(010) MoRuAl4 surface [No. 65], slab thickness = 16.9 Å by DFT (r2SCAN) → D(E) averaged from about 0.2 eV below to about 0.2 eV above E_F 0.599 states/eV per atom
SrCaAuAl [Amm2] by DFT (r2SCAN) → D(E) averaged from about 0.2 eV below to about 0.2 eV above E_F 0.793 states/eV per atom, mean carrier speed at the Fermi energy 4.417 10⁵ m/s
(001) VW2Si6 surface [No. 21], slab thickness = 19.3 Å by DFT (LDA) → D(E) averaged from about 0.2 eV below to about 0.2 eV above E_F 0.413 states/eV per atom
(010) CoCrP2 surface [No. 26], slab thickness = 11.5 Å by v2-sregTM → D(E) averaged from about 0.2 eV below to about 0.2 eV above E_F 0.661 states/eV per atom, electron spin polarization in an energy window around E_F -21.75 %, largest single-site spin moment (m_max) 1.510 μ_B
(0001) Sc2Ni6Si surface [No. 164], slab thickness = 15.9 Å by SG4 → D(E) averaged from about 0.2 eV below to about 0.2 eV above E_F 0.487 states/eV per atom
RbWCl6 [R-3m] by MS-PBEl → D(E) averaged from about 0.2 eV below to about 0.2 eV above E_F 1.365 states/eV per atom
PdAu4Ag3, (100) film, ~10 Å slab cut parallel to {110} of the tetragonal parent structure, with Cu occupying the outermost Ag sites by DFT-PBEsol → D(E) averaged from about 0.2 eV below to about 0.2 eV above E_F 0.300 states/eV per atom
(11-20) Ba2PdGe surface [No. 160], slab thickness = 9.0 Å by DFT-PBEsol → D(E) averaged from about 0.2 eV below to about 0.2 eV above E_F 0.845 states/eV per atom
Ru4Pt [P63/mmc] by DFT-PBEsol → D(E) averaged from about 0.2 eV below to about 0.2 eV above E_F 0.939 states/eV per atom
(010) Y5TiN6 surface [No. 12], slab thickness = 5.0 Å by DFT-PBEsol → D(E) averaged from about 0.2 eV below to about 0.2 eV above E_F 0.292 states/eV per atom
(100) Ni6GeTe2 surface [No. 107], slab thickness = 7.4 Å by optPBE-vdW → D(E) averaged from about 0.2 eV below to about 0.2 eV above E_F 0.860 states/eV per atom
Ti2Ag [I4/mmm] by hybrid DFT (HSE06) → D(E) averaged from about 0.2 eV below to about 0.2 eV above E_F 0.378 states/eV per atom, mean carrier speed at the Fermi energy 5.372 10⁵ m/s
Sc5RhPd4 [No. 123] by DFT (r2SCAN) (remark: doubtful: the k-mesh, or the interpolation on it, may be too coarse) → D(E) averaged from about 0.2 eV below to about 0.2 eV above E_F 0.569 states/eV per atom
Ti2Rh3Cu, (10-10) film, roughly 7 Å in thickness, a {211} face of the cubic parent, outermost copper substituted with silver by DFT-PBEsol → D(E) averaged from about 0.2 eV below to about 0.2 eV above E_F 0.818 states/eV per atom
(110) Sc3PtNi2 surface [No. 123], slab thickness = 9.0 Å by DFT (r2SCAN) → D(E) averaged from about 0.2 eV below to about 0.2 eV above E_F 0.534 states/eV per atom
(110) Hf3Zr2C5 surface [No. 139], slab thickness = 6.9 Å by HISS → D(E) averaged from about 0.2 eV below to about 0.2 eV above E_F 0.068 states/eV per atom